Computed values

AM05 run on Ag₃NbS₄ (I4̄3m, cubic) finished: electron effective mass = 0.92 m_e
r2SCAN run on MgCu₂SnTe₃Se (Cm, monoclinic) (remark: doubtful) finished: electron effective mass = 0.07 m_e
PBEsol run on Pb₂CdSn₃S₆ (C2/m, monoclinic) (remark: doubtful: the gap is so narrow that the bands may be inverted) finished: electron effective mass = 0.15 m_e
r2SCAN run on Rb2ZrClI4Br (I4mm) (remark: doubtful) finished: electron effective mass = 1.28 m_e
PBEsol run on K4AuICl2 (P2/m) finished: electron effective mass = 0.57 m_e
WC run on AlPS2Se2 (C2) finished: electron effective mass = 0.59 m_e
PBEsol+U run on Al₂GeO₅ (Cmcm, orthorhombic) finished: electron effective mass = 0.43 m_e
TASK run on CdGa₂GeO₆ (P3̄m1, trigonal) finished: electron effective mass = 0.40 m_e
PBEsol run on Na₂CdSiSe₂Te₂ (C2, monoclinic) finished: electron effective mass = 0.15 m_e
r2SCAN run on Al₂GeSe (I4̄2d, tetragonal) finished: electron effective mass = 0.34 m_e
HSE06 run on Y3Tl3S3TeSe2 (Cm) (remark: doubtful) finished: electron effective mass = 1.02 m_e
PBEsol run on Pb₃Hf₂O₇ (I4/mmm, tetragonal) finished: electron effective mass = 0.39 m_e
PBEsol run on Ba₃SrCa₂S₆ (Cm, monoclinic) (remark: doubtful) finished: electron effective mass = 0.42 m_e
PBEsol run on CaMgS₂ (Cmcm, orthorhombic) finished: electron effective mass = 0.56 m_e
optB86b-vdW run on K₂ScSbTe₄ (P2/m, monoclinic) finished: electron effective mass = 0.21 m_e
PBEsol run on IrBiTe (Pca2₁, orthorhombic) (remark: doubtful: two programs disagree under PBEsol) finished: electron effective mass = 2.39 m_e
r2SCAN run on LiHg2TlS4 (I-42m) finished: electron effective mass = 0.13 m_e
r2SCAN run on Sr₄MgTe₅ (R3̄m, rhombohedral) finished: electron effective mass = 0.38 m_e
r2SCAN+D4 run on Zn₄AsPN₆ (Cm, monoclinic) finished: electron effective mass = 0.27 m_e
LDA run on LaHS₂ (P2₁/m, monoclinic) finished: electron effective mass = 2.20 m_e
PBEsol run on Sr₃CaN₂Br₂ (Pm, monoclinic) (remark: doubtful) finished: electron effective mass = 0.55 m_e
TASK run on Ca₃MgSe₄ (Pm3̄m, cubic) finished: electron effective mass = 0.27 m_e
AK13 run on LuAlWO₆ (P312, trigonal) finished: electron effective mass = 1.59 m_e
r2SCAN run on Mg4S2SeTe (Cm) finished: electron effective mass = 0.27 m_e
AM05 run on BaY₂S₂Se₂ (Cccm, orthorhombic) finished: electron effective mass = 0.67 m_e
PBEsol run on La₂O₂Te (P3̄m1, trigonal) finished: electron effective mass = 0.70 m_e
LDA (VWN) run on MgTiRhIn (F4̄3m, cubic) finished: electron effective mass = 1.17 m_e
BLYP run on CaTaNO₂ (I4/mcm, tetragonal) finished: electron effective mass = 0.36 m_e
r2SCAN run on RbTaSI₃Cl (P1, triclinic) (remark: doubtful) finished: electron effective mass = 1.76 m_e
rVV10 run on ZnSn₃O₄ (Pmm2, orthorhombic) finished: electron effective mass = 0.55 m_e
BEEF-vdW run on CsLaTe₂O₈ (P3̄m1, trigonal) finished: electron effective mass = 0.79 m_e
r2SCAN+D3(BJ) run on ordered SiTe₀.₅S₁.₅ (Cm, monoclinic) finished: electron effective mass = 0.80 m_e